{"formula": "gaseous MnBr⁻", "case": "sextet, anion of: manganese monobromide", "xc": "ωB97X-D3(BJ)", "Mn Hirshfeld charge [e]": -0.46, "Br Hirshfeld charge [e]": -0.54, "Hirshfeld spin on Mn": 4.93, "Hirshfeld spin on Br": 0.07}
{"formula": "gaseous MnBr(CO)2", "case": "name: bromodicarbonylmanganese", "xc": "ωB97X-D3(BJ)", "Mn Hirshfeld charge [e]": 0.25, "Br Hirshfeld charge [e]": -0.32, "Hirshfeld fragment charge of each CO ligand [e]": 0.03, "Hirshfeld spin on Mn": 3.99, "Hirshfeld spin on Br": 0.11, "Hirshfeld spin population on each CO ligand": -0.05}
{"formula": "gaseous MnH", "case": "name: manganese monohydride", "xc": "ωB97X-D3(BJ)", "remark": "a ground state's spin is unsure", "Mn Hirshfeld charge [e]": 0.23, "H Hirshfeld charge [e]": -0.23, "Hirshfeld spin on Mn": 5.86, "Hirshfeld spin on H": 0.14}
{"formula": "gaseous MnO2F", "case": "name: fluorodioxomanganese", "xc": "ωB97X-D3(BJ)", "remark": "a ground state's spin is unsure", "Mn Hirshfeld charge [e]": 0.69, "Hirshfeld charge per O atom [e]": -0.23, "F Hirshfeld charge [e]": -0.23, "Hirshfeld spin on Mn": 1.99, "Hirshfeld ρs per O atom": -0.04, "Hirshfeld spin on F": 0.09}